Computed values

orthorhombic W$_{2}$IrAg (space group Pmm2, #25), at 12 GPa
functional: GGA-PBE
DOS within ~0.2 eV of E$_{F}$: 0.641 states/eV per atom
average band velocity magnitude at E$_{F}$: 3.991 10⁵ m/s

Ba2MnNiO6 (space group P4/mmm)
functional: GGA-PBE
DOS within ~0.2 eV of E$_{F}$: 0.943 states/eV per atom
spin polarization P close to the Fermi level: 1.03 %
maximum local spin moment: 2.378 μB